Computed values

We ran SCAN on TiPdPb intermetallic (space group F-43m, no. 216) and found that its ΔHf is -0.51 eV per atom.

We ran PET-OMat-S (machine-learned potential) on MnNi2As (manganese nickel arsenide) (space group P4/mmm, no. 123) and found that its elastic stiffness constant C44 is 56.07 GPa, its Hill-averaged Poisson ratio is 0.304, its polycrystalline longitudinal sound velocity is 4.563 km/s, its transverse sound velocity vt of the polycrystalline aggregate is 2.423 km/s and its Debye temperature ΘD from the average sound velocity is 351.3 K.

Measurements on unstrained ScN (Fm-3m) find a band gap of 0.9 eV. When ScN (scandium nitride) (space group P42/mnm, no. 136) (constrained to the GaN lattice) is calculated with HSEsol, the calculated E_gap is 2.71 eV.

We ran GGA-PBEsol on FePd5 intermetallic (space group R32, no. 155) and found that its volume per atom is 14.2 Å³/atom.

We ran GW (G0W0@r2SCAN) on Pb2ZnS2Se (space group Cmc21, no. 36) (biaxially strained by -0.5% in the (001) plane) and found that its calculated E_gap is 1.50 eV.

When FeGaO4 (iron gallium oxide) (space group I41md, no. 109) (+1.6% equibiaxial strain in (001), other strain components zero) is calculated with HSE06, the calculated minimum direct energy gap is 1.070 eV and the maximum local spin moment is 2.678 μ_B.

We ran r²SCAN on CsAlSe2O8 (space group P-3m1, no. 164) (at 8 gigapascals) and found that its a-axis lattice constant is 5.188 Å, its lattice constant c is 7.458 Å, its crystallographic density Dx is 4.258 g/cc, its mean NN distance is 1.754 Å and its Cs-site bond length averaged over the 12 nearest neighbours is 3.010 Å.

We ran PET-OMAD-S (machine-learned potential) on Zr5Tl (space group Cmmm) and found that its volume per atom is 21.9 Å³/atom.

We ran r2SCAN+rVV10 on SrCaP4 (space group C2) (at 3 GPa) (remark: doubtful: the k-mesh, or the interpolation on it, may be too coarse) and found that its DOS within ~0.2 eV of EF is 0.233 states/eV per atom.

We ran PET-OMat-S (machine-learned potential) on a free-standing 2D crystal of WMo2S6 (tungsten molybdenum sulfide) (biaxially strained in plane by +1.5%) and found that its strain energy is 6.150 meV atom⁻¹ and its average in-plane stress (tensile positive) is 2.205 N/m.

We ran GGA-PBEsol on NiMoF6 (nickel molybdenum fluoride) (space group R-3, no. 148) (uniaxial strain ∥ [0001]: +2.4%) and found that its total magnetic moment per atom is 0.00 Bohr magnetons per atom.

When ScCr2AlO6 (space group R3) (+1.6% uniaxial strain along [0001]) is calculated with r²SCAN, the total magnetic moment per atom is 0.60 Bohr magnetons per atom.

When VO (vanadium oxide) (space group I-4m2, no. 119) is calculated with HISS, the maximum local spin moment is 1.893 μ_B.

We ran r²SCAN on CdAsP (space group C2, no. 5) and found that its me* is 0.28 mₑ.

We ran GGA-PBEsol on Y5C (yttrium carbide) (space group R-3m, no. 166) (uniaxial strain ∥ [1-100]: -1.2%) and found that its volume per atom is 26.6 Å³/atom.

We ran GGA-PBEsol on RuCo6 intermetallic (space group C2/m, no. 12) (biaxially strained by +1% in the (100) plane) and found that its volume per atom is 10.9 Å³/atom.

When IrPd2NiSi4 (space group Pm) is calculated with MACE-MPA-0 (machine-learned potential), the arithmetic mean of the Voigt and Reuss shear moduli is 69.52 GPa, the E_VRH is 182.3 GPa, the Hill-averaged Poisson ratio is 0.311, the polycrystalline longitudinal sound velocity is 5.462 km/s, the transverse sound velocity vt of the polycrystalline aggregate is 2.859 km/s and the Debye temperature ΘD from the average sound velocity is 394.5 K.

We ran r2SCAN+rVV10+SOC on ZrSn2S6 (space group R-3) and found that its calculated minimum direct energy gap is 1.209 eV.

We ran GGA-PBEsol on MnFeZrGe2 (manganese iron zirconium germanide) (space group I-4m2, no. 119) (at 6 gigapascals) and found that its relative volume change is -3.322 %.

When CrZn intermetallic (space group Pm-3m, no. 221) is calculated with r2SCAN-L, the total magnetic moment per atom is 0.00 Bohr magnetons per atom.

We ran OFR2 on Sc6SiTe4S (space group C2/m) and found that its volume per atom is 22.9 Å³/atom.

When Rh7Co intermetallic (space group Fm-3m, no. 225) is calculated with mBEEF (remark: not the ground state), the DOS within ~0.2 eV of EF is 1.102 states/eV per atom, the spin polarisation near the Fermi level is -14.97 % and the maximum local spin moment is 2.330 μ_B.

When Ti2PtAl3 (space group P63/mmc) is calculated with SCAN, the calculated E_gap is 0.00 eV.

We ran r²SCAN on anticotunnite Mg2Ge (biaxially strained by -0.8% in the (001) plane) and found that its DOS within ~0.4 eV of EF is 0.152 states/eV per atom, its strain energy is 1.110 meV atom⁻¹ and its average in-plane stress (σxx + σyy)/2 (tensile > 0) is -1.049 GPa.